Calculated properties

V3Si (space group I-42m) by DFT (r2SCAN) → mean atoms-in-molecules (AIM) basin volume for V 11.7 Å³, mean atoms-in-molecules (AIM) basin volume for Si 17.7 Å³
Rb3AgMn2Br9 (space group P-3m1) by r2SCAN+U+rVV10 → mean atoms-in-molecules (AIM) basin volume for Rb 29.4 Å³, mean atoms-in-molecules (AIM) basin volume for Ag 17.5 Å³, mean atoms-in-molecules (AIM) basin volume for Mn 11.5 Å³, mean atoms-in-molecules (AIM) basin volume for Br 35.8 Å³